WMo2 (Fmmm, orthorhombic)
functional: GGA-PBEsol
volume per atom: 15.5 Å^3/atom

Sn2TeS3 (C2)
functional: LDA
electron band mass: 0.32 m0

calcium chloride (CaCl2), nanosheet, 180°-twisted bilayer, Cl-on-Cl stacking
functional: optB88-vdW
interlayer binding energy of the bilayer: 0.151 J/m^2

SnGeSe2 (Cm, monoclinic)
functional: GW (G0W0@PBE)
calculated energy band gap: 0.24 eV

ZnCdC2O6 (R-3, rhombohedral), (1+1) SL
functional: GGA-PBEsol
D_calc: 4.781 g cm⁻³
⟨d_NN⟩: 1.473 Å
a: 4.797 Å
c-axis lattice parameter: 15.57 Å
average bond length from Cd to its 6 closest atoms: 2.303 Å
average bond length from Zn to its 6 closest atoms: 2.097 Å

europium digermanide (EuGe2) (P6/mmm, hexagonal)
functional: r²SCAN
remark: doubtful
density of electronic states g(E) within roughly 0.4 eV on either side of the Fermi level: 0.854 states/eV per atom
spin polarisation near the Fermi level: 58.79 %

CaAl2Si2-type BaCd2As2 (P-3m1)
functional: LDA
remark: doubtful: it includes the strain energy of another functional's geometry
E_f: -0.67 eV atom⁻¹

MoSeTe, sheet, two layers, turned 180°, Te over Mo
functional: PBE+D3(BJ)
interlayer binding energy of the bilayer: 0.580 J/m^2